| formula | space group | case | method | remark | E_surf [J/m2] |
|---|---|---|---|---|---|
| MoPt4 | I4/mmm | (110) surface, 3.9 Å film | HSE06 | doubtful: it includes the strain energy of another functional's geometry | 2.35 |
| (100) Ba5 Se4 Te1 surface | Immm, #71 | 9.4 Å thick film | r2SCAN | - | 0.63 |